We ran r2SCAN on r2SCAN+rVV10 geometries on the reaction Ti-O + H2O → Ti-OH + H-O of one molecule with one Ti-O bond in a-TiO₂ (for one representative 1.77 Å Ti–O bond, attacked Ti coordinated by 6 O, leaving O by 2 Ti, Ti–O–Ti angle 155°) (remark: not checked against measurements; a learned potential made the glass; other bonds change too; the search is unsure in glasses with a metal) and found that its ΔE(free molecule + empty glass → pre-reaction complex) is 0.42 eV. We ran r2SCAN+rVV10 on the band of the antisymmetric Si-H stretch of SiH2 bonded to Ge and Si (mixed with the Si-H stretch of SiH2 bonded to Si; one mode per cell) at the reacting site after the step Si2H6(g) → Si2H5* + H* (at the two atoms of one dimer (bare Si and bare Ge)) on bare Si(001) slab with the (2×1) reconstruction (simulation cell of 2.4 nm²) (remark: the product may have lower forms) and found that its avg. bond length (stretching bonds) is 1.485 Å, its interatomic force constant along the bond axis, from the Cartesian Hessian is 16.8 eV/Å² and its portion of the band attributable to the stated motion is 78 %. When wz-AlN with a cation-site B concentration of 8.33% ((0001) thin film under 0% biaxial strain, one quasirandom Al₄₄B₄N₄₈ supercell) is calculated with r2SCAN+rVV10 (remark: not checked against measurements), the longitudinal bulk acoustic wave velocity along the c axis, open circuit is 11.25 km s⁻¹. We ran r2SCAN ΔSCF on a Zn atom (neighbours O at 1.89, 1.92, 2.15 and 2.38 Å; nearest metal Zn at 3.03 Å; 1.73 Å from the defect) at an O vacancy (charge +2; the missing O was bonded to 1 In, 1 Ga and 1 Zn; nearest metals Zn at 1.7 Å, In at 2.1 Å, Ga at 2.9 Å, Zn at 3.2 Å and Zn at 3.5 Å) in amorphous InGaZnO4 (cooled at 270 K/ps) (remark: not checked against measurements; a learned potential made the glass; includes a lasting rearrangement of the glass; without the cell's charged background, about 0.2 eV higher per unit of positive charge) and found that its Zn 2p chemical shift in binding energy, referenced to the average of all Zn sites in the defect-free film is 0.73 eV. We ran a collision-limit estimate on r2SCAN-D4//PBE0-D3(BJ) on the gas-phase reaction MoI4 → MoI3 + I (remark: not checked against measurements) and found that its upper limit of log10 k∞ (k∞ in s⁻¹) at 200 °C is -8.9, its upper limit of log10 k∞ (k∞ in s⁻¹) at 300 °C is -4.3 and its upper limit of log10 k∞ (k∞ in s⁻¹) at 400 °C is -1.0. When adsorbed cyclo-C(CHC)CH(O)CCHCHCH on the (101̄5) surface of ruthenium is calculated with RPBE//rev-vdW-DF2 (remark: the same calculation in rev-vdW-DF2 missed its lab check), the ΔE_f (vs. CH₄(g), H₂O(g), H₂(g)) is 11.00 eV. When a capacitor stack at 0 V (film: wurtzite AlN (0001), both electrodes: Co (0001)) (8 cation planes thick, hcp Co strained to fit the film, abrupt single-domain model) is calculated with r2SCAN+rVV10 (remark: the same calculation in HSE06 missed its lab check; an electrode reconstructed), the Schottky barrier for electrons Φ_Bn (P away from the contact) is 2.86 eV, the n-type Schottky barrier with polarisation pointing towards the interface is 3.01 eV, the E_F − E_V at the interface that the polarisation points away from is 2.07 eV and the Schottky barrier for holes Φ_Bp (P toward the contact) is 1.92 eV. When HgCd₂ (space group I4/mmm) (DFT-r2SCAN optimised crystal structure) is calculated with r2SCAN with spin–orbit coupling + Boltzmann transport with a constant mean free path (remark: the same calculation in r2SCAN missed its lab check; the mean Hall coefficient's sign depends on the scattering that is assumed), the ordinary R_H (B ∥ a, B → 0, 295 K) is 1.25 ×10⁻¹⁰ m³/C, the ordinary weak-field Hall coefficient at 295 K with the field along the c axis (negative for electron-like carriers) is -0.089 ×10⁻¹⁰ m³/C and the ordinary Hall effect (OHE) coefficient averaged over orientations at 295 K (weak field, negative for electrons) is 0.804 ×10⁻¹⁰ m³/C. We ran rev-vdW-DF2 on CH₃CH(CH₃)NCCHNC(CH₃)CH₃* on Co/Si-terminated CoSi(100) and found that its nearest-neighbour C_ads–Co_surf distance is 1.97 Å, its nearest-neighbour N_ads–Si_surf distance is 1.84 Å, its nearest-neighbour N_ads–Co_surf distance is 2.02 Å, its maximum C–C bond distance in the adsorbate is 1.53 Å and its d_max(C-N) within the adsorbate is 1.49 Å. We ran RPBE ΔSCF on r2SCAN+rVV10 geometries on a Cl atom (in ClMoO2; bonded to Mo) of the adsorbed product of the step MoO2Cl2 → MoO2Cl* + Cl* on clean (110) surface of tungsten (at a coverage of 0.88/nm²) (remark: not checked against measurements; the product may have lower forms) and found that its ΔBE(Cl 2p3/2) vs. Cl bonded to Mo in MoO₂Cl₂(g) (adsorbate-free surface work function Φ added) is -3.71 eV. We ran transition-state theory on optB88-vdW//r2SCAN+rVV10 on the reaction [C2F3O2]* + MoCl5 → Cl* + [C2F3O2]MoCl4 at a full inhibitor layer of CF3COOH (bound by CF3COOH + OH* → C2O2F3* + H2O; 3.4 per nm²) on amorphous SiO₂ with 4.1×10¹⁴ OH/cm² (1.45 nm² slab cell, gas phase at 10 Pa) (remark: not checked against measurements; one patch of a glass that a learned potential made; the slab has a lower form; with estimated vibrations) and found that its log10(r_net / s⁻¹) per site at 250 °C, competing reactions neglected is -10.0, its log10(r_net / s⁻¹) per site at 400 °C, competing reactions neglected is -7.9 and its log10(r_net / s⁻¹) per site at 550 °C, competing reactions neglected is -6.6. We ran LAK on r2SCAN geometries on an O atom (bonded to 2 In and 2 Zn; 3.94 Å from the defect) at interstitial H (charge +1; as a hydroxyl; nearest metals Zn at 2.4 Å, Zn at 2.5 Å, In at 2.6 Å, In at 2.7 Å and In at 2.9 Å) in amorphous oxide of In and Zn in the atomic ratio 2:1 (remark: such values missed their lab check; a learned potential made the glass) and found that its ¹⁷O QCC (C_Q) is -0.71 MHz. We ran RPBE//r2SCAN+rVV10 on the reaction H* + H* → H2(g) (recombinative desorption) at neighbouring atoms of two dimers in one row (Si-H and Si-H) on otherwise clean Si(001)-(2×1) with one Ge substituent in the nearest equivalent top site unbonded to the site (surface supercell of 2.36 nm²) (remark: not checked against measurements; a bare dimer is flat rather than buckled in some state; includes a rearrangement after desorption) and found that its E_des of the gaseous product is -0.56 eV. When a Ga dangling bond (backed by three N) with added O near the interface of SiO2 on the polar faces of GaN (distance from interface 1 0.6 Å, within GaN, (0001) Ga-face in contact with SiO₂) is calculated with hybrid DFT (HSE06) (remark: one site in one model; the passivant also bonds to other atoms), the M_tot (spin) for charge state +1 is 0.00 μ_B, the d_min of the O atom (bond to N, q = +1) is 1.493 Å and the Q(O) from IAO analysis, charge state +1 is -0.50 e. We ran r2SCAN+rVV10 on cerium-doped Hf₀.₅Zr₀.₅O₂ in the polar Pca2_1 phase, Ce on 6.25% of cation sites ((111) thin film under +3% biaxial strain, one quasirandom Hf₁₅Zr₁₅Ce₂O₆₄ supercell) (remark: not checked against measurements) and found that its mean static k value at fixed strain is 29.4, its ε_zz^S (static, z along the film normal) is 27.8, its one third of the trace of the optical dielectric tensor is 5.01, its long-axis (a) static dielectric constant, strain-clamped is 22.6, its ε_22^S (static) is 31.5 and its κ along the polar axis c (static, fixed strain) is 34.1. When the reaction MoOF3* + H2 → MoHOF2* + HF on amorphous Si₃N₄ substrate (NH₂ density 4.3/nm², NH density 4.3/nm²) after HF-eliminating chemisorption of the MoOF₄ precursor on N-H* to give N-MoOF₃* (supercell area of 1.16 nm²) is calculated with rev-vdW-DF2//r2SCAN+rVV10 (remark: not checked against measurements; an unconfirmed saddle; its edge-sharing tetrahedra may be unusually reactive; one patch of a glass that a learned potential made; the slab has a lower form), the activation barrier relative to the adsorbed state is 1.47 eV and the E_TS − E(separated reactants) is 1.39 eV.